Computed values

Q: What does r²SCAN+SOC give for Ta-site La ($\mathrm{La_{Ta}}$) (6-fold site) in AlTa$_4$C$_3$ MAX phase (doped with 12.5% lanthanum)?
A: The density of electronic states g(E) within roughly 0.4 eV on either side of the Fermi level is 0.258 states/eV per atom.

Q: What does GGA-PBEsol give for BiSr$_2$F$_2$ (I4/mmm)?
A: The density of electronic states g(E) within roughly 0.2 eV on either side of the Fermi level is 0.144 states/eV per atom.

Q: What does HSE06 give for a (110)-oriented surface of AlAg$_4$Sc$_5$ (P4/mmm) (slab thickness = 7.2 Å)?
A: The work function φ is 3.63 eV.

Q: What does HSE06 give for BiSO$_3$F (P2$_1$/m)?
A: The computed minimum direct band gap is 4.511 eV.

Task: estimate the N12 result for Ag-site Hg ($\mathrm{Hg_{Ag}}$) in AgRaSF (P4/nmm) (1/8 substitution) (remark: doubtful: the moment doesn't fit the electron count, so bands are partly filled on this k-mesh).
Answer: total spin moment per cell 0.834 μB and largest atomic spin magnetic moment 0.157 μB

Task: estimate the r²SCAN result for a neutral H interstitial defect ($\mathrm{H_{i}}$) in V$_2$Hf$_2$C$_3$N (Pmmm) (32-atom supercell, elemental reference states).
Answer: ΔE$_f$ 1.28 eV

Q: What does r²SCAN give for a neutral B-on-C antisite ($\mathrm{B_{C}}$) in PdYBC (P4/nmm) (calculated in a cell of 32 atoms)?
A: The average nearest-neighbor outward relaxation at the defect site is 0.086 Å and the maximum host-atom displacement is 0.091 Å.

Q: What does r²SCAN give for AlHgZn$_2$Sr$_2$ (P$\bar{6}$m2)?
A: The density of electronic states g(E) within roughly 0.4 eV on either side of the Fermi level is 0.583 states/eV per atom.